{"compound": "interstitial H in amorphous In-Ga oxide (In:Ga = 1:2)", "system": "180-atom sample no. 6", "method": "HISS + transition-state theory with r2SCAN prefactors", "remark": "a learned potential made the glass; the activation energy is too high, to judge by measurements", "log₁₀(D / cm² s⁻¹) at 100 °C for E_F = E_CBM, including trapping at q = -1": -18.2, "log₁₀(D / cm² s⁻¹) at 200 °C for E_F = E_CBM, including trapping at q = -1": -14.7, "log₁₀(D / cm² s⁻¹) at 300 °C for E_F = E_CBM, including trapping at q = -1": -12.4, "log₁₀(D / cm² s⁻¹) at 400 °C for E_F = E_CBM, including trapping at q = -1": -10.8}
{"compound": "oxygen vacancy, low-density amorphous InGaZnO4, 5.24 g/cc", "system": "168-atom sample no. 3", "method": "HISS + transition-state theory with r2SCAN prefactors", "remark": "a learned potential made the glass; not checked against measurements; corrected for the glass's own relaxation", "log₁₀(D / cm² s⁻¹) in charge state +2 at 100 °C": -25.7, "log₁₀(D / cm² s⁻¹) in charge state +2 at 200 °C": -20.0, "log₁₀(D / cm² s⁻¹) in charge state +2 at 300 °C": -16.3, "log₁₀(D / cm² s⁻¹) in charge state +2 at 400 °C": -13.8}
{"compound": "H interstitial in amorphous In-Ga-Zn-O (In:Ga:Zn = 1:1:2)", "system": "162-atom sample no. 4", "method": "DD-PBE0 + transition-state theory with r2SCAN prefactors", "remark": "a learned potential made the glass; the activation energy is too high, to judge by measurements", "log₁₀(D / cm² s⁻¹) in charge state +1 at 100 °C": -21.9, "log₁₀(D / cm² s⁻¹) in charge state +1 at 200 °C": -17.5, "log₁₀(D / cm² s⁻¹) in charge state +1 at 300 °C": -14.7, "log₁₀(D / cm² s⁻¹) in charge state +1 at 400 °C": -12.7}
{"compound": "hydrogen interstitial defect in a-In-Ga-O, In/Ga = 3/1", "system": "180-atom sample no. 5", "method": "HSE06 (relaxed in HSE06) + transition-state theory with r2SCAN prefactors", "remark": "a learned potential made the glass; the activation energy is too high, to judge by measurements; the highest saddle's energy is only estimated", "log₁₀(D / cm² s⁻¹) in charge state +1 at 100 °C": -22.2, "log₁₀(D / cm² s⁻¹) in charge state +1 at 200 °C": -17.8, "log₁₀(D / cm² s⁻¹) in charge state +1 at 300 °C": -14.9, "log₁₀(D / cm² s⁻¹) in charge state +1 at 400 °C": -12.8}
{"compound": "O vacancy in amorphous In–Ga–O with a cation ratio In:Ga of 1:1", "system": "180-atom sample no. 2", "method": "HSE06 + transition-state theory with r2SCAN prefactors", "remark": "a learned potential made the glass; not checked against measurements; corrected for the glass's own relaxation", "log₁₀(D / cm² s⁻¹) in charge state +2 at 100 °C": -17.6, "log₁₀(D / cm² s⁻¹) in charge state +2 at 200 °C": -14.2, "log₁₀(D / cm² s⁻¹) in charge state +2 at 300 °C": -12.0, "log₁₀(D / cm² s⁻¹) in charge state +2 at 400 °C": -10.5}
{"compound": "H interstitial in amorphous In-Ga-Zn-O (In:Ga:Zn = 1:1:4)", "system": "156-atom sample no. 3", "method": "r2SCAN + transition-state theory", "remark": "a learned potential made the glass; the activation energy is too high, to judge by measurements", "log₁₀(D / cm² s⁻¹) in charge state +1 at 100 °C": -16.6, "log₁₀(D / cm² s⁻¹) in charge state +1 at 200 °C": -13.5, "log₁₀(D / cm² s⁻¹) in charge state +1 at 300 °C": -11.5, "log₁₀(D / cm² s⁻¹) in charge state +1 at 400 °C": -10.1}
{"compound": "V_O in amorphous In-Ga-Zn-O (In:Ga:Zn = 5:1:6 at. ratio)", "system": "162-atom sample no. 6", "method": "HSE06 (relaxed in HSE06) + transition-state theory with r2SCAN prefactors", "remark": "a learned potential made the glass; not checked against measurements", "log₁₀(D / cm² s⁻¹) in charge state +2 at 100 °C": -13.2, "log₁₀(D / cm² s⁻¹) in charge state +2 at 200 °C": -10.7, "log₁₀(D / cm² s⁻¹) in charge state +2 at 300 °C": -9.2, "log₁₀(D / cm² s⁻¹) in charge state +2 at 400 °C": -8.1}
{"compound": "an O vacancy in amorphous In-Ga-Zn oxide (In:Ga:Zn = 3:1:2)", "system": "168-atom sample no. 2", "method": "HSE06 + transition-state theory with r2SCAN prefactors", "remark": "a learned potential made the glass; not checked against measurements", "log₁₀(D / cm² s⁻¹) at 100 °C for E_F = E_CBM, including trapping at q = 0": -21.5, "log₁₀(D / cm² s⁻¹) at 200 °C for E_F = E_CBM, including trapping at q = 0": -17.3, "log₁₀(D / cm² s⁻¹) at 300 °C for E_F = E_CBM, including trapping at q = 0": -14.7, "log₁₀(D / cm² s⁻¹) at 400 °C for E_F = E_CBM, including trapping at q = 0": -12.8}
{"compound": "O vacancy in amorphous In–Zn–O with a cation ratio In:Zn of 1:5", "system": "150-atom sample no. 1", "method": "DD-PBE0 + transition-state theory with r2SCAN prefactors", "remark": "a learned potential made the glass; not checked against measurements; corrected for the glass's own relaxation", "log₁₀(D / cm² s⁻¹) at 100 °C for E_F = E_CBM, including trapping at q = 0": -20.2, "log₁₀(D / cm² s⁻¹) at 200 °C for E_F = E_CBM, including trapping at q = 0": -16.1, "log₁₀(D / cm² s⁻¹) at 300 °C for E_F = E_CBM, including trapping at q = 0": -13.3, "log₁₀(D / cm² s⁻¹) at 400 °C for E_F = E_CBM, including trapping at q = 0": -11.3}
{"compound": "O vacancy in amorphous Ga–Zn–O with a cation ratio Ga:Zn of 1:1", "system": "162-atom sample no. 8", "method": "HSE06 (relaxed in HSE06) + transition-state theory with r2SCAN prefactors", "remark": "a learned potential made the glass; not checked against measurements", "log₁₀(D / cm² s⁻¹) at 100 °C for E_F = E_CBM, including trapping at q = 0": -30.3, "log₁₀(D / cm² s⁻¹) at 200 °C for E_F = E_CBM, including trapping at q = 0": -23.8, "log₁₀(D / cm² s⁻¹) at 300 °C for E_F = E_CBM, including trapping at q = 0": -19.6, "log₁₀(D / cm² s⁻¹) at 400 °C for E_F = E_CBM, including trapping at q = 0": -16.7}
{"compound": "interstitial H in amorphous Ga-Zn oxide (Ga:Zn = 1:2)", "system": "mean over samples", "method": "HISS + transition-state theory with r2SCAN prefactors", "remark": "a learned potential made the glass; the activation energy is too high, to judge by measurements", "log₁₀(D / cm² s⁻¹) in charge state +1 at 100 °C": -21.2, "log₁₀(D / cm² s⁻¹) in charge state +1 at 200 °C": -17.0, "log₁₀(D / cm² s⁻¹) in charge state +1 at 300 °C": -14.2, "log₁₀(D / cm² s⁻¹) in charge state +1 at 400 °C": -12.3}
{"compound": "interstitial H in amorphous Ga2O3", "system": "180-atom sample no. 8", "method": "HISS + transition-state theory with r2SCAN prefactors", "remark": "a learned potential made the glass; the activation energy is too high, to judge by measurements; the highest saddle's energy is only estimated", "log₁₀(D / cm² s⁻¹) at 100 °C for E_F = E_CBM, including trapping at q = -1": -27.0, "log₁₀(D / cm² s⁻¹) at 200 °C for E_F = E_CBM, including trapping at q = -1": -21.7, "log₁₀(D / cm² s⁻¹) at 300 °C for E_F = E_CBM, including trapping at q = -1": -18.2, "log₁₀(D / cm² s⁻¹) at 400 °C for E_F = E_CBM, including trapping at q = -1": -15.7}